Calculated properties

| Crystal | System | Theory | Remark | Result |
|---|---|---|---|---|
| α-cristobalite SiO₂(101) surface with a coverage of 4.9 Cl/nm² | etch step (*O)SiCl3 + HF(g) → *OH + SiCl3F(g) (HF breaking the last Si-O back bond; once the site has reacted with 2 HCl), supercell cross-section 1.63 nm² | transition-state theory on rev-vdW-DF2//r²SCAN+rVV10 | r2SCAN+rVV10 missed its lab check on barriers | log10 of the rate of crossing the barrier in s⁻¹ (from the gas at 1 Torr, per free site, 25 °C) -7.0; log10 of the rate of crossing the barrier in s⁻¹ (from the gas at 1 Torr, per free site, 250 °C) -3.1; log10 of the rate of crossing the barrier in s⁻¹ (from the gas at 1 Torr, per free site, 600 °C) -0.9; log10 of the rate constant of crossing the barrier in s⁻¹ (from the adsorbed state, 25 °C) -0.2; log10 of the rate constant of crossing the barrier in s⁻¹ (from the adsorbed state, 250 °C) 5.2 |
| Si₀.₅Ge₀.₅(100)-2×1 with one H saturating the dangling bond of each dimer atom | etch step (*Ge)(*Si)(*SiH)GeF + HF(g) → (*Si)(*SiH)GeF2 + *GeH (HF breaking the Ge-Ge back bond), initial d(Ge–F) = 1.77 Å, d(Ge–Si) = 2.40 and 2.47 Å, d(Ge–Ge) = 2.44 Å at the reacting Ge, cleaved bond 2.44 Å, cell area 1.22 nm² | transition-state theory on r²SCAN+rVV10 | this method missed its lab check on barriers; one random arrangement of the alloy | log10 of the rate of crossing the barrier in s⁻¹ (from the gas at 1 Torr, per free site, 25 °C) -16.1; log10 of the rate of crossing the barrier in s⁻¹ (from the gas at 1 Torr, per free site, 250 °C) -8.1; log10 of the rate of crossing the barrier in s⁻¹ (from the gas at 1 Torr, per free site, 600 °C) -3.6; log10 of the rate constant of crossing the barrier in s⁻¹ (from the adsorbed state, 25 °C) -15.0; log10 of the rate constant of crossing the barrier in s⁻¹ (from the adsorbed state, 250 °C) -3.3; log10 of the rate constant of crossing the barrier in s⁻¹ (from the adsorbed state, 600 °C) 3.0 |
| otherwise H-covered 2×1 surface of 3C-SiC(001) | reaction SiH3CH3(g) → SiH2CH3* + H* (dissociative adsorption) at the two atoms of one dimer (bare Si and bare Si), periodic surface cell, 1.52 nm² | transition-state theory on HSE06-D3(BJ)//r²SCAN+rVV10 | r2SCAN+rVV10 missed its lab check on barriers | log10 of the rate of crossing the barrier in s⁻¹ (from the gas at 1 Torr, per free site, 1100 °C) 4.2; log10 of the rate of crossing the barrier in s⁻¹ (from the gas at 1 Torr, per free site, 1350 °C) 3.9; log10 of the rate of crossing the barrier in s⁻¹ (from the gas at 1 Torr, per free site, 1600 °C) 3.7; log10 of the rate constant of crossing the barrier in s⁻¹ (from the adsorbed state, 1100 °C) 12.1; log10 of the rate constant of crossing the barrier in s⁻¹ (from the adsorbed state, 1350 °C) 12.1; log10 of the rate constant of crossing the barrier in s⁻¹ (from the adsorbed state, 1600 °C) 12.2 |
| clean GaAs(111)B-(2×2) surface | reaction CBr4(g) → CBr3* + Br* (dissociative adsorption) at two atoms of one trimer (bare As and bare As), periodic surface cell, 1.66 nm² | transition-state theory on RPBE//r²SCAN+rVV10 | r2SCAN+rVV10 missed its lab check on barriers; a structure isn't fully relaxed; the path was followed in a higher electronic state | log10 of the rate of crossing the barrier in s⁻¹ (from the gas at 1 Torr, per free site, 400 °C) -11.6; log10 of the rate of crossing the barrier in s⁻¹ (from the gas at 1 Torr, per free site, 550 °C) -9.1; log10 of the rate of crossing the barrier in s⁻¹ (from the gas at 1 Torr, per free site, 700 °C) -7.3 |
| H/Si(110) at a coverage of one H on every top-layer Si atom | etch step H2O2(g) → H2O (near the surface, with no covalent bond to it) + O (on the site's own Si and its neighbour Si), with the surface's Si-Si (the named bond) parted (the first reaction of H2O2 near the Si-Si chain bond of (*Si)(*SiH)2Si(OH)), supercell cross-section 1.25 nm² | transition-state theory on rev-vdW-DF2//r²SCAN+rVV10 | r2SCAN+rVV10 missed its lab check on barriers; a structure isn't fully relaxed; another bond may react more easily | log10 of the rate of crossing the barrier in s⁻¹ (from the gas at 1 Torr, per free site, 25 °C) -2.2; log10 of the rate of crossing the barrier in s⁻¹ (from the gas at 1 Torr, per free site, 250 °C) -0.2; log10 of the rate of crossing the barrier in s⁻¹ (from the gas at 1 Torr, per free site, 600 °C) 1.1; log10 of the rate constant of crossing the barrier in s⁻¹ (from the adsorbed state, 25 °C) 2.8; log10 of the rate constant of crossing the barrier in s⁻¹ (from the adsorbed state, 250 °C) 7.0; log10 of the rate constant of crossing the barrier in s⁻¹ (from the adsorbed state, 600 °C) 9.2 |
| (0001)-oriented β-Si₃N₄ covered by NH₂ and NH species at respective areal densities of 6.0 and 6.0 per nm² | etch step (*N)2SnF2 + HF(g) → (*N)SnF3···*NH (HF adding across the Sn-N back bond; once the site has reacted with 1 HF; Sn in place of the reacting Si atom; the site also has a dative bond to *NH2), supercell cross-section 1.50 nm² | transition-state theory on rev-vdW-DF2//r²SCAN+rVV10 | r2SCAN+rVV10 missed its lab check on barriers | log10 of the rate of crossing the barrier in s⁻¹ (from the gas at 1 Torr, per free site, 600 °C) 4.2; log10 of the rate constant of crossing the barrier in s⁻¹ (from the adsorbed state, 25 °C) 4.9; log10 of the rate constant of crossing the barrier in s⁻¹ (from the adsorbed state, 250 °C) 8.1; log10 of the rate constant of crossing the barrier in s⁻¹ (from the adsorbed state, 600 °C) 9.9 |
| otherwise H-terminated GaN(0001) under −1.5% in-plane strain | reaction NH3(g) + CH3* → NH2* + CH4(g) (exchange with a surface group; the molecule's H atom bonds to the surface group's C atom, and the rest of the molecule stays on the surface) at a surface Ga atom, 3/4 ML H, with an H-terminated Ga neighbour, 1.02 nm² supercell | transition-state theory on r²SCAN+rVV10 | not checked against measurements | log10 of the rate of crossing the barrier in s⁻¹ (from the gas at 1 Torr, per free site, 700 °C) 4.2; log10 of the rate of crossing the barrier in s⁻¹ (from the gas at 1 Torr, per free site, 900 °C) 3.9; log10 of the rate of crossing the barrier in s⁻¹ (from the gas at 1 Torr, per free site, 1100 °C) 3.7; log10 of the rate constant of crossing the barrier in s⁻¹ (from the adsorbed state, 700 °C) 5.9; log10 of the rate constant of crossing the barrier in s⁻¹ (from the adsorbed state, 900 °C) 7.2; log10 of the rate constant of crossing the barrier in s⁻¹ (from the adsorbed state, 1100 °C) 8.0 |
| bare alpha-MoO₃(010) | ligand transfer O* + SOF2 → O-SOF* + F*, which hands F to a top Mo atom (originally bonded to 6 O), 1.29 nm^2 surface supercell | transition-state theory on r²SCAN+rVV10 | not checked against measurements; the slab may be too thin | log10 of the rate of crossing the barrier in s⁻¹ (from the gas at 1 Torr, per free site, 150 °C) -15.5; log10 of the rate of crossing the barrier in s⁻¹ (from the gas at 1 Torr, per free site, 250 °C) -12.3; log10 of the rate of crossing the barrier in s⁻¹ (from the gas at 1 Torr, per free site, 350 °C) -10.1; log10 of the rate constant of crossing the barrier in s⁻¹ (from the adsorbed state, 150 °C) -7.1; log10 of the rate constant of crossing the barrier in s⁻¹ (from the adsorbed state, 250 °C) -3.5; log10 of the rate constant of crossing the barrier in s⁻¹ (from the adsorbed state, 350 °C) -1.0 |
| hydroxyl-terminated α-Al₂O₃(0001), 15.3 bridging OH per nm² | reaction (O)2AlMe* + H2O → (O)2Al(OH)* + CH4 (co-reactant's ligand exchange; following O-H* + AlMe3 → O-AlMe2* + CH4 and then O-H* + O-AlMe2* → (O)2AlMe* + CH4; the grafted Al is bonded to two O and one OH of the surface), periodic surface cell, 1.37 nm² | transition-state theory on RPBE//r²SCAN+rVV10 | r2SCAN+rVV10 missed its lab check on barriers | log10 of the rate of crossing the barrier in s⁻¹ (from the gas at 1 Torr, per free site, 100 °C) -10.6; log10 of the rate of crossing the barrier in s⁻¹ (from the gas at 1 Torr, per free site, 200 °C) -8.0; log10 of the rate of crossing the barrier in s⁻¹ (from the gas at 1 Torr, per free site, 300 °C) -6.3; log10 of the rate of crossing the barrier in s⁻¹ (from the gas at 1 Torr, per free site, 400 °C) -5.1; log10 of the rate constant of crossing the barrier in s⁻¹ (from the adsorbed state, 100 °C) -3.0; log10 of the rate constant of crossing the barrier in s⁻¹ (from the adsorbed state, 200 °C) 0.2 |
| dimerized Ge(100)-(2×1) with one OH at the same end of every dimer in the row and one H at the opposite end | etch step (*Ge)2(*GeH)Ge(OH) + HCl(g) → (*Ge)(*GeH)GeCl(OH) + *GeH (HCl breaking the Ge-Ge back bond), Ge with initial-state bonds to O at 1.80 Å and to Ge at 2.44, 2.45 and 2.52 Å, 2.45 Å bond cleaving, in a 1.28 nm² cell | transition-state theory on HSE06-D3(BJ)//r²SCAN+rVV10 | r2SCAN+rVV10 missed its lab check on barriers; a higher saddle may lie on the way; a lower path may exist; the saddle covers only a later part of the step | log10 of the rate of crossing the barrier in s⁻¹ (from the gas at 1 Torr, per free site, 25 °C) -23.7; log10 of the rate of crossing the barrier in s⁻¹ (from the gas at 1 Torr, per free site, 250 °C) -12.3; log10 of the rate of crossing the barrier in s⁻¹ (from the gas at 1 Torr, per free site, 600 °C) -6.1 |
| bare Al(111) | reaction Si2H6 → SiH3* + SiH3* (dissociative adsorption), 1.10 nm² cell | transition-state theory on r²SCAN+rVV10 | this method missed its lab check on barriers; a lower path may exist | log10 of the rate of crossing the barrier in s⁻¹ (from the gas at 1 Torr, per free site, 100 °C) -10.7; log10 of the rate of crossing the barrier in s⁻¹ (from the gas at 1 Torr, per free site, 200 °C) -7.7; log10 of the rate of crossing the barrier in s⁻¹ (from the gas at 1 Torr, per free site, 300 °C) -5.7; log10 of the rate of crossing the barrier in s⁻¹ (from the gas at 1 Torr, per free site, 400 °C) -4.3; log10 of the rate constant of crossing the barrier in s⁻¹ (from the adsorbed state, 100 °C) -4.5; log10 of the rate constant of crossing the barrier in s⁻¹ (from the adsorbed state, 200 °C) -0.8 |
| bare monoclinic WO3(001) | reaction MeOH → OMe* + H* (dissociative adsorption), 1.08 nm² cell | transition-state theory on HSE06-D3(BJ)//r²SCAN+rVV10 | r2SCAN+rVV10 missed its lab check on barriers; the saddle may be that of another motion | log10 of the rate of crossing the barrier in s⁻¹ (from the gas at 1 Torr, per free site, 200 °C) -1.9; log10 of the rate of crossing the barrier in s⁻¹ (from the gas at 1 Torr, per free site, 300 °C) -1.4; log10 of the rate of crossing the barrier in s⁻¹ (from the gas at 1 Torr, per free site, 400 °C) -1.1; log10 of the rate constant of crossing the barrier in s⁻¹ (from the adsorbed state, 100 °C) -4.3; log10 of the rate constant of crossing the barrier in s⁻¹ (from the adsorbed state, 200 °C) -0.7; log10 of the rate constant of crossing the barrier in s⁻¹ (from the adsorbed state, 300 °C) 1.6 |
| hydroxylated β-Ga₂O₃(010) surface (5.8 terminal OH nm⁻², 5.8 bridging OH nm⁻²) | reaction O-In(acac)2* + H2O → O-In(OH)(acac)* + Hacac (co-reactant's ligand exchange; following O-H* + In(acac)3 → O-In(acac)2* + Hacac; the grafted In is bonded to one O and two OH of the surface), periodic surface cell, 1.37 nm² | transition-state theory on RPBE//r²SCAN+rVV10 | r2SCAN+rVV10 missed its lab check on barriers; a higher saddle may lie on the way; a lower path may exist; the barrier may be largely the molecule's release from another site; the reference surface relaxed to a lower form; this method's largest rise lies between other states | log10 of the rate of crossing the barrier in s⁻¹ (from the gas at 1 Torr, per free site, 100 °C) -12.7; log10 of the rate of crossing the barrier in s⁻¹ (from the gas at 1 Torr, per free site, 200 °C) -9.7; log10 of the rate of crossing the barrier in s⁻¹ (from the gas at 1 Torr, per free site, 300 °C) -7.7; log10 of the rate of crossing the barrier in s⁻¹ (from the gas at 1 Torr, per free site, 400 °C) -6.3; log10 of the rate constant of crossing the barrier in s⁻¹ (from the adsorbed state, 100 °C) -7.5; log10 of the rate constant of crossing the barrier in s⁻¹ (from the adsorbed state, 200 °C) -3.2 |
| F-terminated bixbyite Y₂O₃(111) (3.1 F nm⁻²) | ligand transfer F* + SiHCl(CH3)2 → Cl* + SiHF(CH3)2, which hands Cl to a top Y atom (originally bonded to 3 O and 3 F), 1.94 nm^2 surface supercell | transition-state theory on RPBE//r²SCAN+rVV10 | r2SCAN+rVV10 missed its lab check on barriers | log10 of the rate of crossing the barrier in s⁻¹ (from the gas at 1 Torr, per free site, 150 °C) -16.7; log10 of the rate of crossing the barrier in s⁻¹ (from the gas at 1 Torr, per free site, 250 °C) -13.4; log10 of the rate of crossing the barrier in s⁻¹ (from the gas at 1 Torr, per free site, 350 °C) -11.1 |